At the DFT (r2SCAN) level, CuTaTiC (R3m, rhombohedral) shows a ρ_0λ within the basal plane of 19.22 10⁻¹⁶ Ω m² and a product of resistivity and electron mean free path along the c direction of 33.80 10⁻¹⁶ Ω m².

At the PBEsol on HSE06 bands + spin-orbit coupling level, AlBN2 (R3m, rhombohedral) (at 1.5 GPa) shows a directionally averaged electron mobility at 300 K of 263.6 cm²/(V s), a μ_n (⊥ c, T = 300 K) of 229.2 cm²/(V s) and a μ_e along c at 300 K of 332.5 cm²/(V s).